First-principles data

| Formula | Space group | Functional | Volume [Å³ per atom] |
|---|---|---|---|
| W2S3Te | Imm2 | PBE+D3(BJ) | 19.3 |